{"formula": "Ti4 cluster on Ag(111)", "case": "lowest form found, unreacted with the surface", "xc": "RPBE", "remark": "the same calculation in r2SCAN+rVV10 missed its lab check", "average adatom–adatom binding energy per atom of the cluster, isolated-adatom reference (positive = attractive) [eV]": 1.09, "energy required to detach a single atom from the cluster onto the bare surface as an isolated adatom [eV]": 1.31, "energy per atom relative to the bulk metal [eV]": 1.57, "E_bind per atom, free-atom reference (positive = stable) [eV]": 3.24, "energy required to break up into separate 2- and 2-atom clusters on the surface [eV]": 1.87}